Computed values

Ta₃W intermetallic (Cmmm) by r2SCAN -> 450 nm reflectance 48 %, 550 nm reflectance 48 %, 633 nm reflectance 49 %, 650 nm reflectance 50 %